With r2SCAN, we obtain for NiPdCuGa (I$\bar{4}$m2, tetragonal) a field gradient Vzz (Ga) of -2.07 ×10²¹ V/m², a field gradient's asymmetry (Ga) of 0.00, a quadrupole coupling size (Ga) of 8.58 MHz and a highest NQR line (Ga) of 4.29 MHz.
With r²SCAN+rVV10, we obtain for BaAgBi (P$\bar{6}$m2, hexagonal) an electrons per atom (filled shells, Ba 5p) of 6.0, a band centre from the Fermi level (filled shells, Ba 5p) of -14.25 eV, an electrons per atom (filled shells, Ag 4d) of 9.9, a band centre from the Fermi level (filled shells, Ag 4d) of -5.14 eV, an electrons per atom (filled shells, Bi 6s) of 1.8 and a band centre from the Fermi level (filled shells, Bi 6s) of -10.92 eV.
Calculations on Y2AuGa7 (P4mm) with r2SCAN yield a colour CIELAB (L*) of 84, a colour CIELAB (a*) of 1, a colour CIELAB (b*) of 2 and a colour CIELAB (C*) of 2.
Calculations on strontium hydride (P6$_{3}$/mmc, hexagonal) with r2SCAN yield an electron mass (in the ab plane) of 0.50 m_e and an electron mass (along c) of 0.38 m_e.
Calculations on CoTaSe$_{2}$ (P2$_{1}$/c, monoclinic) with r²SCAN+rVV10 yield a magnetic moment of 0.00 μB per atom.
Calculations on Rb2AgCdF6 (I4/mmm) with HSE06 yield a calculated least direct gap of 2.46 eV.
Calculations on CaInAlS$_{4}$ (Cmcm, orthorhombic) with r2SCAN yield an electrons per atom (filled shells, In 5s) of 0.9, a band centre from the valence band top (filled shells, In 5s) of -6.27 eV, an electrons per atom (filled shells, In 5p) of 1.5, an electrons per atom (filled shells, Al 3p) of 1.6, an electrons per atom (filled shells, S 3p) of 4.9 and a band centre from the valence band top (filled shells, S 3p) of -2.28 eV.
Calculations on TlTcH$_{2}$Cl$_{8}$ (C2/m, monoclinic) with r²SCAN+rVV10 yield a hole mass (along c) of 0.12 m_e, a hole mass (normal to the bc plane) of 7.0 m_e and a hole mass (along b) of 12 m_e.
Calculations on MgTi5Zn6 (Immm) with r2SCAN yield a nearest neighbours (Ti–Zn) of 2.72 Å and a nearest neighbours (Mg–Zn) of 2.76 Å.
Calculations on Cd2SeS (P-4m2) with r2SCAN yield a r2SCAN gap without the coupling of 1.26 eV.
With r2SCAN, we obtain for Hf$_{3}$MnFe$_{2}$ (P4/mmm, tetragonal) a plasma frequency of 3.19 eV, a rms Fermi velocity of 2.98 ×10⁵ m/s, a resistivity times mean free path of 16.7 ×10⁻¹⁶ Ω m², a lowest plasma frequency of 1.76 eV, a highest plasma frequency of 3.70 eV and a resistivity times mean free path along best axis of 12.6 ×10⁻¹⁶ Ω m².
Calculations on FrNa$_{2}$AsS$_{4}$ (I$\bar{4}$2m, tetragonal) with HSE06 yield a calculated band gap of 3.23 eV.
With r²SCAN shifted to the HSE06 gap, we obtain for MgAl$_{2}$TiO$_{6}$ (R3, rhombohedral) a refractive index at long wavelengths of 1.92, an electronic permittivity of 3.68, a refractive index at 589 nm of 1.95, a birefringence at long wavelengths of 0.062, a birefringence at 589 nm of 0.069 and a Abbe number of 37.
Calculations on CuAsO$_{2}$ (P$\bar{1}$, triclinic) with r²SCAN+rVV10 yield a mean Bader basin volume (Cu) of 14.8 Å³, a mean Bader basin volume (As) of 14.8 Å³ and a mean Bader basin volume (O) of 12.5 Å³.
With r2SCAN, we obtain for SnTa2O6 (C2/m) a nearest neighbours (Ta–O) of 1.83 Å and a nearest neighbours (Sn–O) of 2.47 Å.
With r2SCAN, we obtain for CaMg4In15 (P4/mmm) a resistivity times mean free path along worst axis of 14.4 ×10⁻¹⁶ Ω m².